Simulation summary

Q: What does PBEsol give for orthorhombic Pt$_2$Ta in Immm?
A: The average DOS within approximately ±0.2 eV of the Fermi level is 0.508 states/eV per atom and the ⟨v$_F$⟩ is 6.208 10⁵ m/s.

Task: estimate the WC result for CoHfF6 in R-3.
Answer: average DOS within approximately ±0.2 eV of the Fermi level 0.946 states/eV per atom, spin polarisation of the electronic states near the Fermi level -100 % and largest on-site spin moment 2.644 μB

Q: What does MACE-MPA-0 (machine-learned potential) give for cubic Pt$_6$Sc$_2$B in Fm$\bar{3}$m?
A: The volume per atom is 15 Å³ per atom.

Task: estimate the PBEsol+DMFT result for tetragonal NiW$_4$ in I4/m (-3% biaxial strain parallel to (001)).
Answer: largest long-lived d-shell local moment in the paramagnetic state 0.082 μB, largest instantaneous d-shell moment m$_{inst}$ 1.080 μB and m*/m$_{band}$ 1.094

Task: estimate the HSE06 result for trigonal Gd$_2$CN$_2$O$_2$ in P$\bar{3}$m1.
Answer: net magnetic moment μ 2.0 μB/atom

Q: What does PBEsol give for K2LiAs in Cmcm?
A: The conduction-band effective mass is 0.15 mₑ.

Q: What does PBEsol give for Ag2InAsS4 in Ama2 (remark: doubtful: the cells may differ in a second way, such as a distortion that only some of them made, so their differences needn't come from the stated change)?
A: The ΔE vs. I$\bar{4}$ order is -19.68 meV/atom.

Q: What does PET-MAD-S 1.6 (machine-learned potential) give for monoclinic WNb$_2$SiGe$_5$ in C2?
A: The VRH shear modulus G is 119.8 GPa, the aggregate Young's modulus Y (VRH) is 283.6 GPa, the Poisson's ratio (Hill) is 0.183, the longitudinal acoustic velocity (polycrystalline average) is 5.832 km s⁻¹, the transverse acoustic velocity v$_T$ in polycrystalline form is 3.632 km s⁻¹ and the Debye temperature derived from elastic moduli is 478.4 K.

Q: What does r²SCAN give for hexagonal In$_2$CN$_2$O$_2$ in P6$_3$/mmc?
A: The lattice parameter a is 3.500 Å, the lattice constant c is 16.55 Å, the density ρ is 5.707 g/cm^3 and the ⟨d$_{NN}$⟩ is 1.735 Å.

Task: estimate the r²SCAN result for monoclinic Ga$_3$Al$_5$As$_6$Sb$_2$ in Cm.
Answer: computed lowest direct band-gap energy E$_{dir}$ 0.697 eV

Q: What does r²SCAN give for monoclinic HgBa$_5$ in C2/m?
A: The computed VBM–CBM gap is 0.0 eV.

Q: What does r2SCANh give for trigonal MoSbF$_6$ in P$\bar{3}$ (remark: not the ground state; doubtful: the cells may be in different spin or electronic states, so their differences needn't come from the stated change)?
A: The computed VBM–CBM gap is 2.6 eV.